Calculated properties

Within r²SCAN, KSc2F7 [Cmmm] is found to have a modulus of elasticity in shear of 38.1 GPa, an elastic modulus of 99.0 GPa, a Poisson coefficient of 0.30, a ρ of 3.11 g/cm3, a B of 80.5 GPa and an elastic anisotropy (universal index) of 2.2.
CuMgGe2O6 [C2/c] was studied in r²SCAN, where its modulus of elasticity in shear equals 37.2 GPa, its elastic modulus equals 100 GPa, its Poisson coefficient equals 0.35, its ρ equals 4.96 g/cm3, its B equals 96.5 GPa and its elastic anisotropy (universal index) equals 11.